## ordered GaP0.25As0.75 (space group P3m1)
DFT (PBEsol) results
electron effective mass m*: 0.09 mₑ
measured: GaP0.25As0.75 (alloy, F-43m): electron mass 0.15 m_e (5.7e+18 carriers per cm³, 300 K, n-type, reflectivity and Faraday rotation)

## GaIn2AlO6 (space group P-6m2)
rVV10 results
electron effective mass m*: 0.21 mₑ

## GaP
DFT (PBE) results
electron effective mass m*: 0.10 mₑ
measured: electron mass 0.35 m_e (298 K)

## wolframite-type MgWO4 (space group P2/c), +1.6% biaxial strain in the (100) plane, other dimensions held
DFT (PBEsol) results
electron effective mass m*: 2.39 mₑ

## GeSi2O6 (space group C2), ε_biax = +1% in the (001) plane, all other strains zero
mBJ results
electron effective mass m*: 0.64 mₑ

## I2O5 (space group P21/c), (010) biaxial strain, ε = +3%
vdW-DF-C09 results
electron effective mass m*: 0.84 mₑ

## Mo2W2Se7Te (space group P3m1)
GFN1-xTB (tight binding) results
electron effective mass m*: 0.84 mₑ

## Zr3Si3N8 (space group R-3m), +1.5% uniaxial strain parallel to [11-20]
DFT (PBEsol) results
electron effective mass m*: 0.49 mₑ